Calculated properties

amorphous SiO2 with 2.1 OSiMe3 and 2.1 OH per nm²
functional: r²SCAN ΔSCF on r²SCAN+rVV10 geometries
remark: its lab check passed, but had no case like this; one small patch, and a learned potential made the glass; the surface is metastable, as it has a lower form
core-level Si 2p3/2 binding energy (interior line, about 7 Å deep, from the vacuum level, calibrated to one measured line): 108.38 eV
core-level O 1s binding energy (interior line, about 7 Å deep, from the vacuum level, calibrated to one measured line): 537.58 eV

pristine (010) facet of Pnma NiSi (smallest lattice constant b), surface Si atom (bonded to 4 Ni and Si, and to Al of the adsorbate; 0.1 Å above the adsorbate-free surface's top heavy atom; one of 2 alike) beside reacted AlMeCl2 (split into AlCl2 (on Ni and Si) and CH3 (on Si)), coverage 0.89 × 10¹⁴ cm⁻²
functional: r²SCAN ΔSCF on r²SCAN+rVV10 geometries
remark: its lab check passed, but had no case like this; the thin slab distorts; the surface is metastable, as it has a lower form; other products may be lower
core-level Si 2p3/2 binding energy (from the Fermi level, calibrated to one measured line): 98.66 eV
core-level Si 2p3/2 binding-energy shift (relative to the substrate's own line): -0.91 eV
initial-state part of the Si 2p3/2 shift (relative to the substrate's own line): -0.75 eV
final-state (screening) part of the Si 2p3/2 shift (relative to the substrate's own line): -0.16 eV

bare Si(100) p(2×2) surface with tilted dimers, surface Si atom (bonded to 3 Si, and to C of the adsorbate; 0.2 Å below the adsorbate-free surface's top heavy atom) beside reacted AlMeCl2 (split into AlCl2 (on Si) and CH3 (on Si)), coverage 0.85 × 10¹⁴ cm⁻²
functional: PBEsol ΔSCF on r²SCAN+rVV10 geometries
remark: its lab check passed, but had no case like this; other products may be lower
core-level Si 2p3/2 binding energy (from the vacuum level of the adsorbate-free surface, calibrated to one measured line): 104.55 eV
core-level Si 2p3/2 binding-energy shift (relative to the substrate's own line): 0.21 eV

amorphous Si₃N₄ surface with 4.3 NH₂ and 4.3 NH groups per nm², surface Si atom (bonded to 3 N, and to F of the adsorbate; 1.9 Å below the adsorbate-free surface's top heavy atom) beside reacted XeF2 (split into Xe (with no bond to the surface) and 2 × F (on Si)), coverage 0.86 × 10¹⁴ cm⁻²
functional: PBEsol ΔSCF on r²SCAN+rVV10 geometries
remark: its lab check passed, but had no case like this; one small patch, and a learned potential made the glass; the surface is metastable, as it has a lower form; other products may be lower
core-level Si 2p3/2 binding energy (from the vacuum level of the adsorbate-free surface, calibrated to one measured line): 106.14 eV
core-level Si 2p3/2 binding-energy shift (relative to the substrate's own line): 1.03 eV

adsorbate-free CoSi₂(111) cut to expose an intact Si-Co-Si sandwich layer, surface Si atom (bonded to 3 Co and 2 Si, and to N of the adsorbate; level with the adsorbate-free surface's top heavy atom; one of 3 alike) beside intact adsorbed Ti(NMe2)4, coverage 0.91 × 10¹⁴ cm⁻²
functional: r²SCAN ΔSCF on r²SCAN+rVV10 geometries
remark: its lab check passed, but had no case like this
core-level Si 2p3/2 binding energy (from the Fermi level, calibrated to one measured line): 99.39 eV
core-level Si 2p3/2 binding-energy shift (relative to the substrate's own line): 0.00 eV
initial-state part of the Si 2p3/2 shift (relative to the substrate's own line): -0.03 eV
final-state (screening) part of the Si 2p3/2 shift (relative to the substrate's own line): 0.03 eV

a-InGaZnO₄ with OH coverage of 6.9 nm⁻², Si atom (bonded to 4 F, and to O of the surface) of intact adsorbed SiF4, coverage 0.86 × 10¹⁴ cm⁻²
functional: r²SCAN ΔSCF on r²SCAN+rVV10 geometries
remark: its lab check passed, but had no case like this; one small patch, and a learned potential made the glass; the surface is metastable, as it has a lower form; a bond of the surface opens
core-level Si 2p3/2 binding energy (from the vacuum level of the adsorbate-free surface, calibrated to one measured line): 108.62 eV

hydroxyl-covered α-Al₂O₃(11̄02) bearing 4.1 bridging and 4.1 terminal OH per nm², Si atom (in C3H9Si; bonded to 3 C, and to O of the surface) of the adsorbed product of the step O-H* + SiMe3(NMe2) → O-SiMe3* + HNMe2, coverage 0.82 × 10¹⁴ cm⁻²
functional: PBEsol ΔSCF on r²SCAN+rVV10 geometries
remark: its lab check passed, but had no case like this; the product may have lower forms
core-level Si 2p3/2 binding energy (from the vacuum level of the adsorbate-free surface, calibrated to one measured line): 105.07 eV

bare W(110), Si atom (bonded to 4 F, and to W of the surface) of intact adsorbed SiF4, coverage 0.88 per nm²
functional: RPBE ΔSCF on r²SCAN+rVV10 geometries
remark: its lab check passed, but had no case like this; partly dissociated, with a bond stretched by over 18%; at best metastable, as a reacted form is lower
core-level Si 2p3/2 binding energy (from the Fermi level, calibrated to one measured line): 101.89 eV